We ran DFT-r2SCAN on a gallium monovacancy in hexagonal GaN (total magnetic moment 0 μB for q = +1 and 1 μB for q = 0, metastable configuration at q = 0) (remark: the spin is unsure; may be a broken-symmetry spin state) and found that its mass-weighted displacement ΔQ between the charge states (+1/0) is 1.46 amu^½ Å and its largest displacement of an atom between the charge states (+1/0) is 0.15 Å.
We ran harmonic transition-state theory on optB88-vdW//rev-vdW-DF2 on the reaction Al(Me-amd)(CH3)2* → Al(CH3)2* + Me-amd* on Al-terminated RuAl(100) (Me-amd: N,N'-dimethylacetamidinate) (remark: the same calculation in rev-vdW-DF2 missed its lab check on barriers) and found that its log10 of the forward rate constant in s⁻¹ (200 °C) is 6.1, its log10 of the forward rate constant in s⁻¹ (300 °C) is 7.7, its log10 of the forward rate constant in s⁻¹ (400 °C) is 8.8, its log10 of the backward rate constant in s⁻¹ (300 °C, per site at unit coverages) is 7.2 and its log10 of the reaction probability per collision from the gas (300 °C) is 0.0.
When a surface Mo atom (bonded to 10 Mo, and to Cl of the adsorbate; level with the adsorbate-free surface's top heavy atom; one of 6 alike) beside the adsorbed product of the step MoCl5 → MoCl4* + Cl* on bare Mo(110) (coverage 0.89 per nm²) is calculated with r2SCAN on r2SCAN+rVV10 geometries (remark: the product may have lower forms), the Bader charge of Mo (ground state) is 0.06 e, the Bader charge of Mo (with the core hole, counting its charge) is -0.36 e and the range of the initial-state Mo 3d5/2 shifts over the like atoms (highest less lowest) is 0.27 eV.
When the reaction O-[C5H13O2Si]* + Hf(NMe2)4 → O-Hf(NMe2)3* + [C5H13O2Si]NMe2* (Hf(NMe2)4 = tetrakis(dimethylamido)hafnium) at a full inhibitor layer of trimethoxy(propyl)silane (bound by Si(nPr)(OMe)3 + H* → SiC5H13O2* + CH4O; 2.0 per nm²), less one molecule per cell, on a-TiO2 (4.1 OH/nm²) (1.46 nm² supercell) is calculated with HSE06-D3(BJ)//r2SCAN+rVV10 (remark: not checked against measurements; one patch of a glass that a learned potential made; other bonds change too), the reaction energy (from the separated reactants to the adsorbed products) is -0.69 eV.
When the reaction O-H* + HfCp2Cl2 → O-Hf(C5H5)2Cl* + HCl (HfCp2Cl2 = dichlorobis(cyclopentadienyl)hafnium) on a-HfO2 (6.7 OH/nm²) (at a gas pressure of 10 Pa, in a 1.19 nm² simulation cell) is calculated with transition-state theory on ωB97M-V//r2SCAN+rVV10 (remark: r2SCAN+rVV10 missed its lab check on sticking probabilities; one patch of a glass that a learned potential made), the Arrhenius activation energy of the reaction from the adsorbed state (250 °C) is 0.81 eV, the log10 of the rate constant of the reaction from the adsorbed state in s⁻¹ (250 °C) is 5.6, the log10 of the reverse rate constant in s⁻¹ (250 °C) is 11.8 and the log10 of the reaction probability per collision (250 °C) is 0.0.
When the jump of one solute Zn atom into a neighboring Ir vacancy in Ir (Fm-3m) (2.72 Å jump with fractional vector 0, 0.5, 0.5) is calculated with LAK + a wind-force scattering model (remark: the same calculation in r2SCAN missed its lab check; its sign is often wrong in transition metals), the electron-wind coefficient K, the wind's effective charge times the resistivity (negative if pushed along the electron flow) (current along the jump) is 29 μΩ cm.
When the etch step (*CH2)2(*O)SiF + H(g) → (*CH2)(*O)SiHF + *CH2• (H• breaking the Si-C back bond, from the Si side; CH2 in place of two of the site's O neighbours) on α-cristobalite SiO2(101) with 4.9 Q3 silanols per nm² (1.63 nm² surface cell) is calculated with transition-state theory on RPBE//r2SCAN+rVV10 (remark: r2SCAN+rVV10 missed its lab check on barriers; semilocal DFT tends to lower or remove radicals' barriers), the log10 of the rate of crossing the barrier in s⁻¹ (from the gas at 1 Torr, per free site, 25 °C) is -9.2, the log10 of the rate of crossing the barrier in s⁻¹ (from the gas at 1 Torr, per free site, 250 °C) is -3.3 and the log10 of the rate of crossing the barrier in s⁻¹ (from the gas at 1 Torr, per free site, 600 °C) is -0.2.
When the decomposition of chemisorbed or physisorbed SiFI3 to surface-bound SiFI2 and I on Ni/Si-terminated NiSi(111) is calculated with harmonic transition-state theory on r2SCAN+rVV10//rev-vdW-DF2 (remark: the same calculation in rev-vdW-DF2 missed its lab check on barriers), the log10 of the forward rate constant in s⁻¹ (200 °C) is 10.4, the log10 of the forward rate constant in s⁻¹ (300 °C) is 10.9, the log10 of the forward rate constant in s⁻¹ (400 °C) is 11.2, the log10 of the backward rate constant in s⁻¹ (300 °C, per site at unit coverages) is -6.4 and the log10 of the reaction probability per collision from the gas (300 °C) is -0.4.
When Pb5Sc6 (Ibam, no. 72) (relaxed using the r2SCAN functional, c the shortest axis and b the longest) is calculated with DFT-PBEsol, the ballistic conductance per area (across the (001) plane) is 0.175 ×10¹⁵ S/m², the ballistic conductance per area (across the (100) plane) is 0.177 ×10¹⁵ S/m², the ballistic conductance per area (across the (010) plane) is 0.168 ×10¹⁵ S/m², the ballistic conductance per area (across the (110) plane) is 0.180 ×10¹⁵ S/m², the ballistic conductance per area (across the (101) plane) is 0.181 ×10¹⁵ S/m² and the ballistic conductance per area (across the (011) plane) is 0.180 ×10¹⁵ S/m².
When a single H2O inserted into amorphous In-Ga-Zn oxide (5:1:6 cation ratio) as an intact molecule or an OH pair (at a site beside a void where it rests at charge 0 as two hydroxyls, with O bonded to In at 2.18 Å, In at 2.29 Å, In at 2.34 Å, and O bonded to Zn at 1.98 Å, In at 2.18 Å) is calculated with HSE06 (relaxed in HSE06) (remark: a learned potential made the glass; not checked against measurements, and a related check on crystals missed; one site in one model; includes a lasting rearrangement of the glass), the energy as two hydroxyls less that as the whole molecule is -0.42 eV.
We ran PBE0-D3(BJ)//ωB97X-D3(BJ) on gaseous PtH2 (name: platinum dihydride) (remark: not checked against measurements) and found that its vertical ionization energy is 9.13 eV, its adiabatic ionization energy is 9.12 eV, its vertical electron affinity is 0.52 eV, its adiabatic electron affinity is 0.90 eV and its anion vertical detachment energy is 1.97 eV.
When an O atom (neighbours Ga at 1.82 Å (which has 4 O), Zn at 1.95 Å (4 O), Zn at 1.98 Å (4 O), In at 2.48 Å (5 O)) in amorphous-phase InGaZnO4 (undefected host, quenched structure no. 4, broadening width 1 eV, energies corrected to reproduce the experimental peak in ZnO) is calculated with LAK with a full core hole on r2SCAN geometries (remark: not checked against measurements; a learned potential made the glass), the peak cross-section of the O K-edge absorption (1st of 3 peaks) is 1.00 Mb, the peak cross-section of the O K-edge absorption (2nd of 3 peaks) is 0.75 Mb and the peak cross-section of the O K-edge absorption (3rd of 3 peaks) is 0.58 Mb.
We ran r2SCAN ΔSCF on r2SCAN+rVV10 geometries on a C atom (in C3H5O; bonded to O and C, and to Co of the surface) of reacted EtCOOH (split into C3H5O (on Co and Si) and OH (on Si)) on bare CoSi2(111), ending in a Si-Co-Si trilayer (coverage 0.91 per nm²) (remark: not checked against measurements; other products may be lower) and found that its core-level C 1s binding-energy shift (relative to C bonded to 2 O and C in gaseous EtCOOH, after adding the adsorbate-free surface's work function) is -4.63 eV, its initial-state part of the C 1s shift (relative to C bonded to 2 O and C in gaseous EtCOOH, after adding the adsorbate-free surface's work function) is 0.26 eV and its final-state (screening) part of the C 1s shift (relative to C bonded to 2 O and C in gaseous EtCOOH, after adding the adsorbate-free surface's work function) is -4.89 eV.
We ran LDA + Landauer transport on the Mn-decorated Σ9 (221)[1-10] symmetric tilt grain boundary in fcc Cu (replacing Cu, 2.61 solute atoms per nm²) (remark: the same calculation in r2SCAN missed its lab check on pure metals' clean boundaries; the functionals differ widely on the added resistance; what a magnetic solute adds depends strongly on the functional; may not be converged) and found that its specific resistance added to the clean boundary's is 0.084 fΩ m², its specific resistance is 0.327 fΩ m², its mean electron reflection probability is 27.2 % and its Landauer conductance per area is 0.8313 ×10¹⁵ S/m².
When reacted F2 (split into 2 × F (on Ru)) on Ru(0001), with a quarter layer of O in hcp hollows (2×2) (coverage 0.99 per nm²) is calculated with r2SCAN on r2SCAN+rVV10 geometries (remark: other products may be lower), the work function with the adsorbate is 6.00 eV.
When polar orthorhombic (Pca21) Hf0.5Zr0.5O2 with Si on 6.25% of the cation sites and uncompensated vacancies on 1.56% of the O sites (stress-free, one quasi-random Hf15Zr15Si2O63 cell, single domain, axis 1 the long one and 3 along the polarization as counted from fluorite) is calculated with DFT (LDA) (remark: not checked against measurements), the elastic constant C11 is 344 GPa, the elastic constant C22 is 393 GPa, the elastic constant C33 is 401 GPa, the elastic constant C23 is 146 GPa, the elastic constant C13 is 123 GPa and the elastic constant C12 is 143 GPa.
When CrB-type AlHf (geometry optimized at the r²SCAN level, axis convention a < c < b) is calculated with DFT-PBEsol, the ballistic conductance per area (across the (111) plane) is 0.727 ×10¹⁵ S/m².
We ran optB88-vdW//rev-vdW-DF2 on an adlayer of atomic Al on Al-terminated γ-TiAl(110) (surface cell area 1.37 nm²) (remark: not checked against measurements) and found that its mean formation energy per adsorbate (0.7 per nm², against Al(s)) is 0.20 eV, its mean formation energy per adsorbate (8.8 per nm², against Al(s)) is -0.16 eV, its mean formation energy per adsorbate (11.0 per nm², against Al(s)) is -0.17 eV and its mean formation energy per adsorbate (17.5 per nm², against Al(s)) is -0.13 eV.
We ran DFT-r2SCAN on BaCdGe (P63/mmc) (r2SCAN structure) (remark: its Fermi surface is small, so slight doping could change this greatly) and found that its mean Fermi velocity is 4.13 ×10⁵ m/s.
When the reaction NH2(surface) + HF(g) → F(surface) + NH3(g) on NH2/NH3-terminated AlN(0001) (3:1, one ligand on every top Al) after NH2-to-F exchange at 1.0 sites/nm² (1.00 nm² surface cell) is calculated with RPBE//r2SCAN+rVV10 (remark: not checked against measurements; the polar slab has an unscreened field), the mean reaction energy (from zero up to this coverage) is -1.93 eV.
We ran HSE06 on r2SCAN+rVV10 geometries on wurtzite GaN with Gd on 33.3% of the cation sites (stress-free, one quasi-random Ga32Gd16N48 cell) (remark: this method missed its lab check; 4f levels left out) and found that its calculated band gap (counting any defect levels) is 2.9 eV.
We ran r2SCAN+rVV10 on the reaction CH3* + H* → CH4(g) (recombinative desorption) at the two atoms of one dimer (In-CH3 and P-H) on mixed-dimer (2×4) reconstruction of otherwise bare InP(001) (2.77 nm² surface cell) and found that its zero-point correction to the activation barrier is -0.09 eV and its zero-point correction to the reaction energy (to the separated products) is 0.04 eV.
We ran RPBE//rev-vdW-DF2 on ZrBr3 adsorbed on Si-terminated ZrSi2(021) (axes c < a < b) (remark: the same calculation in rev-vdW-DF2 missed its lab check on binding energies) and found that its harmonic free energy of adsorption at 10 Pa (200 °C) is -0.59 eV, its harmonic free energy of adsorption at 10 Pa (300 °C) is -0.30 eV and its harmonic free energy of adsorption at 10 Pa (400 °C) is -0.01 eV.
When an isolated pair of neutral Cl and Au atoms (lowest electronic state found, relative to the separate atoms) is calculated with scalar-relativistic MP2 (remark: not checked against measurements), the interaction energy (1.8 Å apart) is -0.524 eV and the interaction energy (2 Å apart) is -2.563 eV.